* calcium platinum tin germanide (Ca3PtSn3Ge2) in P-62m, #189: r²SCAN stiffness matrix element C11 79.7 GPa, stiffness matrix element C12 70.5 GPa, stiffness matrix element C13 33.3 GPa, stiffness matrix element C33 128 GPa, stiffness matrix element C44 30.6 GPa